Computed values

r2SCAN meta-GGA predicts that hexagonal niobium disilicide has a N(E) within ~0.2 eV of E$_{F}$ of 0.363 states/eV per atom.
r2SCAN meta-GGA predicts that TaMoN2 [P-6m2] (on the lattice of VMoN2) has a N(E) within ~0.2 eV of E$_{F}$ of 0.328 states/eV per atom.